DFT results

Within r²SCAN+rVV10, CsCl-type ThBi is found to have a second-order elastic constant C11 of 142 GPa, a second-order elastic constant C12 of 43.5 GPa and a second-order elastic constant C44 of 31.6 GPa.